Simulation summary

* pseudocubic cadmium indium selenide: r2SCAN+D3(BJ) average high-frequency dielectric constant 6.574, orientationally averaged refractive index in the long-wavelength limit 2.564
* Cs₃La₃STe₅ (space group Cm, no. 8): r2SCAN meta-GGA average high-frequency dielectric constant 5.262, orientationally averaged refractive index in the long-wavelength limit 2.294
* NaO₄Rb₂Tc (space group I-4, no. 82): r2SCAN meta-GGA (remark: doubtful) average high-frequency dielectric constant 3.313, orientationally averaged refractive index in the long-wavelength limit 1.820
* Br₄Li₂Mg (space group Cmmm, no. 65): DFT (PBEsol) average high-frequency dielectric constant 3.476, orientationally averaged refractive index in the long-wavelength limit 1.864
* Cd2SiO4 (space group C2/m): DFT (PBEsol) (remark: doubtful) average high-frequency dielectric constant 5.303, orientationally averaged refractive index in the long-wavelength limit 2.303
* bismuth disulfide (space group P-1, no. 2): r2SCAN meta-GGA average high-frequency dielectric constant 8.291, orientationally averaged refractive index in the long-wavelength limit 2.879
* Be₂MgS₃SeZn (space group Cm, no. 8): r2SCAN meta-GGA average high-frequency dielectric constant 4.945, orientationally averaged refractive index in the long-wavelength limit 2.224
* titanium orthosilicate (space group Cmmm, no. 65): DFT (PBEsol) (remark: doubtful) average high-frequency dielectric constant 5.740, orientationally averaged refractive index in the long-wavelength limit 2.396
* Na4AuI2Cl (space group P2/m): r2SCAN+D4 average high-frequency dielectric constant 3.585, orientationally averaged refractive index in the long-wavelength limit 1.893
* Cd₃MgS₃Se (space group P3m1, no. 156), (0001) biaxial strain, ε = -2.4%: DFT (PBEsol) (remark: doubtful) average high-frequency dielectric constant 5.962, orientationally averaged refractive index in the long-wavelength limit 2.442
* CaCs₂STe (space group Ima2, no. 46): DFT (PBEsol) average high-frequency dielectric constant 3.900, orientationally averaged refractive index in the long-wavelength limit 1.975
* AlKS₄Zn₂ (space group I-42m, no. 121): r2SCAN meta-GGA average high-frequency dielectric constant 4.848, orientationally averaged refractive index in the long-wavelength limit 2.202, birefringence Δn (n_e − n_o) -0.159